{"compound": "amorphous InGaZnO4 (a-InGaZnO4)", "system": "O atom (bonded to 1 In and 3 Ga; to 1 In and 2 Ga without the defect; 2.83 Å from the defect) at interstitial H (charge -1; as a hydroxyl; nearest metals Ga at 2.5 Å, In at 2.7 Å, In at 2.9 Å, In at 2.9 Å and Zn at 3.0 Å)", "method": "DFT-r2SCAN", "remark": "such values missed their lab check; a learned potential made the glass; it may ionize in a larger cell; metals trap two of the electrons, and in HSE06 such forms are almost never as stable as charge +1; includes a lasting rearrangement of the glass", "oxygen-17 quadrupolar coupling C_Q [MHz]": -3.07, "electric field gradient asymmetry parameter": 0.21}